Calculated properties

Task: estimate the DFT (PBEsol) result for the band of the Si-N stretch of NH2 bonded to Si (2 modes per cell) at the reacting site before the step N-H* + SiMe3Cl → N-SiMe3* + HCl on β-Si₃N₄(0001) with NH₂ and NH coverages of 6.0 and 6.0 nm⁻² (supercell cross-section 1.5 nm²) (remark: not checked against measurements).
Answer: infrared intensity (per cell, field normal to the surface) 35 km/mol

Q: What does r2SCAN on HSE06 geometries give for titanium at the hafnium position in HfO₂ (space group #29) (charge +1, spin 1/2, about C1 symmetry, nucleus: Hf with 7 O at 2.09 to 2.23 Å, 2.13 Å from the atom with the most spin) (remark: a lower, rearranged state exists; the electron may be partly the host's own)?
A: The net spin on the atom (in its Voronoi cell) is -0.008 electrons.

Q: What does RPBE//rev-vdW-DF2 give for Mo(N(CH₃)₂)4* → Mo(CH₃NCH₂)(N(CH₃)₂)3* + H* over Mo(321) at 10.8 preadsorbed NH per nm² (cell cross-section 1.67 nm^2) (remark: the clean surface was searched harder than the layer; it binds differently on the clean surface)?
A: The energy of the transition state less that on the clean surface, both relative to the gas is 2.17 eV.

Q: What does r2SCAN meta-GGA give for rhenium at the aluminum position in ordered Ga₀.₁₂₅Al₀.₈₇₅N (space group #8) (ordered alloy, Wyckoff position 4b, coordinated by 4 N at an average distance of 1.89 Å) (remark: the spin is unsure)?
A: The unpaired electrons (charge +4) is 0.0, the unpaired electrons (charge +3) is 1, the unpaired electrons (charge +2) is 2, the unpaired electrons (charge +1) is 1, the unpaired electrons (charge 0) is 0.0 and the unpaired electrons (charge -1) is 5.